Computed values

At the r2SCAN+rVV10 with HSE06 band edges level, the PdS2/PtTe2 vdW heterojunction (remark: this method missed its lab check) shows an electron barrier from the lower sheet into the upper of -0.041 eV.

At the r2SCAN+rVV10 with HSE06 band edges level, the MoxW1−xTe2 (x = 0.5)/BiOI vdW heterojunction (remark: unreliable, as it has next to no gap) shows an electron barrier from the lower sheet into the upper of 1.224 eV.

At the r2SCAN+rVV10 with HSE06 band edges level, BiI3 on In2Se3-down shows an electron barrier from the lower sheet into the upper of -0.768 eV.

According to r2SCAN+rVV10 with HSE06 band edges, GeBi2Te4 on WSi2N4 has an electron barrier from the lower sheet into the upper of -1.791 eV.

At the r2SCAN+rVV10 with HSE06 band edges level, the Sb2Te3/BiBrTe vdW heterojunction shows an electron barrier from the lower sheet into the upper of 0.160 eV.

According to r2SCAN+rVV10 with HSE06 band edges, Bi2Te3 on PbI2 has an electron barrier from the lower sheet into the upper of -0.786 eV.

At the r2SCAN+rVV10 with HSE06 band edges level, the Bi2Te2S/PtSeS vdW heterojunction shows an electron barrier from the lower sheet into the upper of -0.554 eV.

According to r2SCAN+rVV10 with HSE06 band edges, the PbI2/HfNBr vdW heterojunction has an electron barrier from the lower sheet into the upper of -0.299 eV.